Simulation summary

- (111) face of bare iridium, ordered monolayer of the phosphonic acid C6H6F9O3P (R-PO(OH)2 → RPO3H* + ½ H2, R = 1H,1H,2H,2H-perfluorohexyl), coverage 2.62 molecules nm⁻², 1 per surface cell: BEEF-vdW on rev-vdW-DF2 geometries (remark: not checked against measurements) substrate work function before coating 5.72 eV
- (111) face of bare aluminum, ordered monolayer of the thiol C12H10S (R-SH → RS* + ½ H2, R = biphenyl-4-yl), coverage 4.15 molecules nm⁻², 2 per surface cell: BEEF-vdW on rev-vdW-DF2 geometries (remark: not checked against measurements) substrate work function before coating 4.27 eV